According to DFT (r2SCAN), HgMo$_{2}$PbS$_{4}$ [P3m1, no. 156] has a mass per unit volume of 6.91 g/cm3, an E$_{coh}$ of 3.98 eV/atom and a DOS at E$_{F}$ of 0.158 per eV per atom. At the r2SCAN+rVV10 level, AsIMg$_{2}$ [P$\bar{3}$m1, no. 164] shows a mass per unit volume of 3.98 g/cm3, an E$_{compound}$ − E$_{competing}$ phases of 19 meV/atom and an E$_{coh}$ of 2.96 eV/atom. At the DFT (r2SCAN) level, FNbO$_{2}$ [Pmma, no. 51] shows a mass per unit volume of 3.99 g/cm3 and an E$_{coh}$ of 6.31 eV/atom. In experiments on FNbO2 (cubic, Pm-3m), the density is 4 g/cm³ (298 K). At the r2SCAN+rVV10 level, Ag$_{2}$BiF$_{6}$Na [Fm$\bar{3}$m, no. 225] shows a mass per unit volume of 5.81 g/cm3 and an E$_{coh}$ of 3.43 eV/atom. According to r2SCAN+rVV10, ZnAs2 [I41/amd] has a mass per unit volume of 5.31 g/cm3, an E$_{coh}$ of 2.72 eV/atom and a DOS at E$_{F}$ of 0.249 per eV per atom. Measurements on ZnAs2 (P21/c) find a density of 5.08 g/cm³. At the DFT (r2SCAN) level, AcNaPd$_{4}$ [F$\bar{4}$3m, no. 216] shows a mass per unit volume of 9.56 g/cm3, an E$_{coh}$ of 4.12 eV/atom and a DOS at E$_{F}$ of 0.458 per eV per atom. At the DFT (r2SCAN) level, hexagonal Y(OH)3 [P63/m] shows a mass per unit volume of 3.85 g/cm3, an E$_{compound}$ − E$_{competing}$ phases of -19 meV/atom and an E$_{coh}$ of 4.91 eV/atom. In the lab, it shows a density of 3.9 g/cm³. According to r2SCAN+rVV10, F$_{4}$Hg$_{2}$Mg [I4mm, no. 107] has a mass per unit volume of 6.61 g/cm3, an E$_{compound}$ − E$_{competing}$ phases of 167 meV/atom and an E$_{coh}$ of 3.26 eV/atom. According to DFT (PBEsol), C$_{6}$CaY$_{2}$ [C2/m, no. 12] has a mass per unit volume of 3.86 g/cm3 and a DOS at E$_{F}$ of 0.20 per eV per atom. According to DFT (r2SCAN), B$_{4}$LuRe [Cmmm, no. 65] has a mass per unit volume of 11.15 g/cm3, an E$_{compound}$ − E$_{competing}$ phases of 34 meV/atom, an E$_{coh}$ of 6.69 eV/atom and a DOS at E$_{F}$ of 0.30 per eV per atom. According to r2SCAN+rVV10, La$_{3}$Lu [Pm$\bar{3}$m, no. 221] has a mass per unit volume of 7.19 g/cm3, an E$_{compound}$ − E$_{competing}$ phases of 28 meV/atom, an E$_{coh}$ of 4.29 eV/atom and a DOS at E$_{F}$ of 1.09 per eV per atom. At the DFT (r2SCAN) level, full-Heusler MgPd$_{2}$Sb shows a mass per unit volume of 8.72 g/cm3, an E$_{compound}$ − E$_{competing}$ phases of 31 meV/atom, an E$_{coh}$ of 3.71 eV/atom and a DOS at E$_{F}$ of 0.30 per eV per atom. According to r2SCAN+rVV10, YInTeSe [R3m] has a mass per unit volume of 5.56 g/cm3, an E$_{compound}$ − E$_{competing}$ phases of 61 meV/atom and an E$_{coh}$ of 4.36 eV/atom. At the DFT (r2SCAN) level, BiCs$_{2}$H [Pnma, no. 62] shows a mass per unit volume of 4.47 g/cm3 and an E$_{compound}$ − E$_{competing}$ phases of -6 meV/atom. According to r2SCAN+rVV10, BaBiGeMg [I4/mmm, no. 139] has a mass per unit volume of 5.89 g/cm3, an E$_{coh}$ of 3.18 eV/atom and a DOS at E$_{F}$ of 0.638 per eV per atom. According to r2SCAN+rVV10, BiOAt [Pnma] has a mass per unit volume of 8.85 g/cm3 and an E$_{compound}$ − E$_{competing}$ phases of 95 meV/atom. According to DFT (r2SCAN), Be$_{4}$C$_{4}$LaSc [P4/mmm, no. 123] has a mass per unit volume of 4.72 g/cm3, an E$_{coh}$ of 5.66 eV/atom and a DOS at E$_{F}$ of 0.288 per eV per atom. At the DFT (r2SCAN) level, ZnI2·H2O [P21] shows a mass per unit volume of 3.65 g/cm3, an E$_{compound}$ − E$_{competing}$ phases of 29 meV/atom and an E$_{coh}$ of 2.76 eV/atom. At the DFT (r2SCAN) level, F$_{20}$GaLu$_{3}$Zr$_{2}$ [P1, no. 1] shows a mass per unit volume of 4.45 g/cm3, an E$_{compound}$ − E$_{competing}$ phases of 48 meV/atom and an E$_{coh}$ of 5.70 eV/atom. At the DFT (r2SCAN) level, LuRh3O6 [C2/m] shows a mass per unit volume of 7.96 g/cm3, an E$_{compound}$ − E$_{competing}$ phases of 72 meV/atom and an E$_{coh}$ of 5.35 eV/atom. At the r2SCAN+rVV10 level, Cs2TeSeS [Cm] shows a mass per unit volume of 4.62 g/cm3, an E$_{compound}$ − E$_{competing}$ phases of 27 meV/atom and an E$_{coh}$ of 2.98 eV/atom. According to r2SCAN+D4, alpha-GeTe has a mass per unit volume of 5.94 g/cm3. When it is measured, the density is 6.2 g/cm³. At the r2SCAN+D4 level, SbTe$_{4}$Y [P4mm, no. 99] shows a mass per unit volume of 6.58 g/cm3, an E$_{compound}$ − E$_{competing}$ phases of 57 meV/atom and a DOS at E$_{F}$ of 0.34 per eV per atom. At the DFT (r2SCAN) level, LuGe2 [Cmcm] shows a mass per unit volume of 8.88 g/cm3, an E$_{compound}$ − E$_{competing}$ phases of 8 meV/atom, an E$_{coh}$ of 4.62 eV/atom and a DOS at E$_{F}$ of 0.38 per eV per atom. At the DFT (r2SCAN) level, P$_{2}$Se$_{6}$Sr$_{2}$ [P2$_{1}$/c, no. 14] shows a mass per unit volume of 4.31 g/cm3, an E$_{compound}$ − E$_{competing}$ phases of -146 meV/atom and an E$_{coh}$ of 3.69 eV/atom. According to DFT (r2SCAN), CuLaSeTe [P3m1, no. 156] has a mass per unit volume of 6.00 g/cm3 and an E$_{coh}$ of 4.49 eV/atom. At the DFT (PBE) level, Ba$_{2}$Si$_{6}$Sr [P$\bar{3}$m1, no. 164] shows a mass per unit volume of 3.95 g/cm3, an E$_{compound}$ − E$_{competing}$ phases of 11 meV/atom, an E$_{coh}$ of 4.00 eV/atom and a DOS at E$_{F}$ of 0.29 per eV per atom. According to DFT (r2SCAN), alpha-H$_{2}$LiN has a mass per unit volume of 1.22 g/cm3, an E$_{compound}$ − E$_{competing}$ phases of -83 meV/atom and an E$_{coh}$ of 3.32 eV/atom. Experimentally, it has a density of 1.18 g/cm³ (tetragonal). According to DFT (PBEsol), ThPd2Si2 [I4/mmm] has a mass per unit volume of 9.53 g/cm3 and a DOS at E$_{F}$ of 0.45 per eV per atom. According to DFT (r2SCAN), RhBe2 [Fd-3m] has a mass per unit volume of 7.00 g/cm3 and a DOS at E$_{F}$ of 0.422 per eV per atom. In the lab, RhBe2 (phase not stated) shows a density of 6.775 g/cm³ (X-ray density). According to DFT (r2SCAN), LaRe$_{4}$Si$_{2}$ [Cmmm, no. 65] has a mass per unit volume of 12.77 g/cm3 and a DOS at E$_{F}$ of 0.56 per eV per atom. At the DFT (PBEsol) level, MoNbSi$_{4}$ [F222, no. 22] shows a mass per unit volume of 6.01 g/cm3 and a DOS at E$_{F}$ of 0.50 per eV per atom.